Computed values

crystal & symmetry & case & functional & remark & result \\
\hline
Zn$_{2}$SnSiP$_{4}$ & No. 82 & gadolinium at the zinc position ($\mathrm{Gd_{Zn}}$), direct coordinates 0 0.5 0.25, Wyckoff symbol 2c & r2SCAN with HSE06 band edges & 4f levels left out & transition level above valence band (+1/0) 1.73 eV; transition level below conduction band (+1/0) 0.22 eV; transition level above valence band (0/-1) 1.84 eV; transition level below conduction band (0/-1) 0.11 eV \\
antiperovskite Sr3SnO & Pm-3m & interstitial H & HSE06 & further charges may be stable & transition level above valence band (+1/-1) 0.10 eV; transition level below conduction band (+1/-1) 0.06 eV \\
In2AlAs3 & I-4m2 & interstitial H & DD-RSH-CAM & - & transition level above valence band (+1/-1) 0.91 eV; transition level below conduction band (+1/-1) 0.34 eV \\
diamond-cubic germanium & No. 227 & interstitial hydrogen atom ($\mathrm{H_{i}}$) & HSE06 & - & transition level above valence band (+1/-1) 0.47 eV \\
BaCu$_{2}$O$_{2}$ & No. 141 & antisite barium on the copper sublattice ($\mathrm{Ba_{Cu}}$) & r2SCAN with HSE06 band edges & further charges may be stable & transition level above valence band (+1/0) 2.56 eV; transition level below conduction band (+1/0) 0.02 eV \\
MgBeSn$_{2}$As$_{4}$ & No. 82 & vacant magnesium site ($\mathrm{Va_{Mg}}$) & DD-RSH-CAM & - & transition level above valence band (0/-2) 0.72 eV; transition level below conduction band (0/-2) 0.62 eV \\
Cu$_{2}$MgSiS$_{4}$ & No. 121 & vacant silicon site ($\mathrm{Va_{Si}}$) & HSE06 & - & transition level above valence band (-3/-4) 2.44 eV \\
stannite Cu$_{2}$BeSnS$_{4}$ & - & antimony at the tin position ($\mathrm{Sb_{Sn}}$) & HSE06 & - & transition level above valence band (+1/0) 0.34 eV; transition level below conduction band (+1/0) 0.81 eV; transition level above valence band (0/-1) 0.74 eV; transition level below conduction band (0/-1) 0.41 eV \\
Al$_{17}$O$_{21}$N$_{3}$ & No. 1 & carbon at the oxygen position ($\mathrm{C_{O}}$), at (0.15, 0.9, 0.17), Wyckoff 1a & r2SCAN with HSE06 band edges & further charges may be stable & transition level above valence band (-1/-2) 3.65 eV; transition level below conduction band (-1/-2) 2.22 eV \\
dysprosium oxide (Dy$_{2}$O$_{3}$) & No. 206 & antimony at the dysprosium position ($\mathrm{Sb_{Dy}}$), at (0, 0, 0), Wyckoff 8a & DD-RSH-CAM & 4f levels left out & transition level above valence band (+2/0) 4.52 eV; transition level below conduction band (+2/0) 2.37 eV; transition level above valence band (0/-2) 5.78 eV; transition level below conduction band (0/-2) 1.11 eV \\
α-Mg2V2O7 & P21/c & O vacancy, site 4e at 0.25 0.14 0.68 & HSE06 & further charges may be stable & transition level above valence band (+1/0) 3.05 eV; transition level below conduction band (+1/0) 1.73 eV \\
CdGa$_{4}$As$_{4}$Se & No. 160 & interstitial hydrogen atom ($\mathrm{H_{i}}$) & HSE06 & - & transition level above valence band (+1/-1) 0.94 eV; transition level below conduction band (+1/-1) 0.17 eV \\
Al$_{6}$Ge$_{5}$ & No. 167 & vacant germanium site ($\mathrm{Va_{Ge}}$), crystallographic site 18e, x/a = 0.35, y/b = 0, z/c = 0.25 & HSE06 & - & transition level above valence band (-3/-4) 0.67 eV; transition level below conduction band (-3/-4) 0.16 eV \\
1T-platinum disulfide & No. 164 & chlorine at the sulfur position ($\mathrm{Cl_{S}}$) & DD-RSH-CAM & further charges may be stable & transition level above valence band (+1/0) 0.49 eV; transition level below conduction band (+1/0) 0.58 eV \\
Sr$_{3}$SnAs$_{4}$ & No. 62 & germanium at the arsenic position ($\mathrm{Ge_{As}}$), 8d site (0.13, 0.53, 0.96) & HSE06 & - & transition level above valence band (+1/0) 0.05 eV; transition level below conduction band (+1/0) 1.10 eV; transition level above valence band (0/-1) 0.28 eV; transition level below conduction band (0/-1) 0.87 eV \\
AgBiF$_{4}$ & No. 123 & bismuth self-interstitial ($\mathrm{Bi_{i}}$) & HSE06 & - & transition level above valence band (+3/+2) 2.70 eV; transition level below conduction band (+3/+2) 1.11 eV; transition level above valence band (+2/+1) 2.87 eV; transition level below conduction band (+2/+1) 0.94 eV \\